r²SCAN with spin-orbit coupling, ΔSCF scaled to measurement predicts that SnGa5La3O14 [P321] has an E_abs(Bi³⁺, A band) of 3.999 eV.